crystal & symmetry & case & functional & remark & result \\
\hline
Ga7AlTe3Se5 & P3m1 & Cl at the Se position (site 4 of 5), 6.67% Cl substitution & r²SCAN+D3(BJ)-ATM & doubtful & cell spin magnetic moment 0.271 μB; maximum site-projected spin moment 0.024 μB \\
AgHg2AlTe4 & I-42m & Au substituting for Hg, 1 in 8 & sX-LDA & doubtful & cell spin magnetic moment 1 μB \\
KNaOsCl6 & P312 & Zn substituting for Na, 1 in 6 & BEEF-vdW & - & cell spin magnetic moment 11 μB; maximum site-projected spin moment 1.452 μB \\
M-gadolinium orthoniobate & - & Ti at the Gd position, substituted fraction x = 1/4 & DFT (r2SCAN) & - & cell spin magnetic moment 22 μB; maximum site-projected spin moment 6.749 μB \\
scheelite-type zirconium orthogermanate & - & Zn at the Zr position, substituted fraction x = 1/8 & MS1 & - & cell spin magnetic moment 1.999 μB; maximum site-projected spin moment 0.192 μB \\
orthorhombic beryllium silicon nitride & Pna21 & W at the Si position, substituted fraction x = 1/16 & TASK & - & cell spin magnetic moment 1.999 μB; maximum site-projected spin moment 1.521 μB \\
Cd7HgS7Se & R3m & neutral Cd vacancy (site 7 of 7), supercell of 48 atoms & r²SCAN+D4 & doubtful: the moment doesn't fit the electron count, so bands are partly filled on this k-mesh & cell spin magnetic moment 1.495 μB; maximum site-projected spin moment 0.261 μB \\
Mg2AgAlTe4 & I-42m & Ti at the Al position, substituted fraction x = 1/5 & SCAN+rVV10 & - & cell spin magnetic moment 1.003 μB; maximum site-projected spin moment 0.957 μB \\
Ni2H & P-3m1 & neutral Ni vacancy, 27-atom cell & AM05 & doubtful & cell spin magnetic moment 1.804 μB \\
NaSrLaF6 & P3 & O at the F position (next to 8 F, 1 La, 1 Na and 2 Sr), 16.7% O substitution & BEEF-vdW & - & cell spin magnetic moment 1 μB; maximum site-projected spin moment 0.724 μB \\
Mg2VO4 & Fd-3m & Mo at the vanadium position, substituted fraction x = 1/4 & hybrid DFT (HSE06) & - & cell spin magnetic moment 5 μB; maximum site-projected spin moment 1.610 μB \\
Li3H3N2 & Pm & neutral N self-interstitial, supercell of 32 atoms & TASK & - & cell spin magnetic moment 1 μB; maximum site-projected spin moment 0.413 μB \\
YAgPd6O8 & Pm-3 & N at the O position, substituted fraction x = 1/16 & PBE0 & doubtful & cell spin magnetic moment 1 μB \\
Ba2ZrSnO6 & Fm-3m & P at the O position, substituted fraction x = 1/24 & r²SCAN+D3(BJ) & - & cell spin magnetic moment 1 μB; maximum site-projected spin moment 0.408 μB \\
Ba3Hf2MoO9 & P-3m1 & neutral O vacancy (next to 1 Hf and 1 Mo), supercell of 30 atoms & HSEsol & - & cell spin magnetic moment 6 μB; maximum site-projected spin moment 1.704 μB \\
LiBa2GaS4 & P21/m & As at the S position (site 1 of 3), substituted fraction x = 1/16 & DFT (r2SCAN) & - & cell spin magnetic moment 1 μB; maximum site-projected spin moment 0.400 μB \\